First-principles data

formula, symmetry, case, functional, remark, result
Mg3GaO, "Pm-3m, No. 221", -, vdW-DF2, without LO-TO splitting, ω_max(Γ) 348 cm⁻¹
NaGaSe2, "I-42d, No. 122", -, PBEsol, -, electron effective mass m* 0.20 m0
Cs2VI3F, "Immm, No. 71", under uniaxial strain of +3% in the [010] direction, LDA, -, mean density of states in a window of roughly ±0.2 eV centred on E_F 0.461 states/eV per atom; spin polarization near the Fermi level 100 %; largest on-site spin moment 2.618 Bohr magnetons
PbTiO3, "C2/m, No. 12", -, BLYP, doubtful, calculated minimum direct band gap 2.555 eV